Simulation summary

With r2SCAN+U, we obtain for NiPtF6 (R-3) a vibrational free energy (50 K) of 58 meV/atom, a vibrational free energy (100 K) of 56 meV/atom, a vibrational free energy (200 K) of 45 meV/atom, a vibrational free energy (298 K) of 27 meV/atom, a vibrational free energy (600 K) of -69 meV/atom and a vibrational free energy (1000 K) of -252 meV/atom.
With r2SCAN and r2SCAN+rVV10, we obtain for alpha-Mo₂HfO₈ (remark: has imaginary modes) a static dielectric constant of 11.3.
With r2SCAN+SOC, we obtain for holes in trigonal TeSe₂ (#164) (remark: The undoped crystal's own electrons and holes change the coefficient by 10 μV/K or more up to 10¹⁹ per cm³ at 300 K, up to 10²⁰ at 600 K and up to 10²⁰ at 900 K, and the second set's often at heavier doping and lower temperature too. Those values hang on the gap, and on giving electrons and holes the same relaxation time. r2SCAN usually makes a gap too narrow. HSE06 gives these bands a gap of 0.15 eV) a highest power factor over relaxation time (with a coefficient of at least 100 microvolt per K, 300 K) of 28 ×10¹⁰ W/(m K² s).
With r2SCAN+SOC, we obtain for holes in SrAg2SnSe2S2 (C2) (remark: The undoped crystal's own electrons and holes change the coefficient by 10 μV/K or more up to 10¹⁸ per cm³ at 600 K and up to 10¹⁹ at 900 K, and the second set's often at heavier doping and lower temperature too. Those values hang on the gap, and on giving electrons and holes the same relaxation time. r2SCAN usually makes a gap too narrow. HSE06 gives these bands a gap of 0.83 eV) a Seebeck coefficient at 300 K (doping 1e+18 per cm³) of 387 μV/K, a Seebeck coefficient at 300 K (doping 1e+19 per cm³) of 199 μV/K and a Seebeck coefficient at 300 K (doping 1e+20 per cm³) of 63 μV/K.
With r2SCAN+rVV10, we obtain for triclinic InPSe₃S (#1) (remark: without LO-TO splitting) a highest zone-center phonon frequency of 517 cm⁻¹.
With r2SCAN+SOC, we obtain for conduction electrons in monoclinic VNaO₂F₂ (#4) a Seebeck coefficient at 600 K (doping 1e+18 per cm³) of -819 μV/K, a Seebeck coefficient at 600 K (doping 1e+19 per cm³) of -620 μV/K, a Seebeck coefficient at 600 K (doping 1e+20 per cm³) of -422 μV/K and a Seebeck coefficient at 600 K (doping 1e+21 per cm³) of -220 μV/K.
With HSE06+SOC, we obtain for conduction electrons in orthorhombic CdMgTe₂ (#26) a Seebeck coefficient at 900 K (doping 1e+18 per cm³) of -404 μV/K, a Seebeck coefficient at 900 K (doping 1e+19 per cm³) of -216 μV/K and a Seebeck coefficient at 900 K (doping 1e+20 per cm³) of -90 μV/K.
Calculations on lanarkite-type Pb₂O₅Se with r²SCAN yield a static dielectric constant of 25.7.